DFT (PBEsol) gives In2AlBSb4(010) (Cm) (thickness t = 8.6 Å) an E_surf of 0.36 J m-2. MS0 gives KNaLaNbO5(100) (P4/nmm) (thickness t = 5.8 Å) an electron affinity (EA) of 1.83 eV.